[DFT (r2SCAN)] Ti3S4 (space group P6_3/m): plasma frequency = 1.84 eV, rms Fermi velocity = 3.02 ×10⁵ m/s, resistivity times mean free path = 46.2 ×10⁻¹⁶ Ω m², lowest plasma frequency = 1.66 eV, highest plasma frequency = 1.92 eV, resistivity times mean free path along best axis = 42.5 ×10⁻¹⁶ Ω m²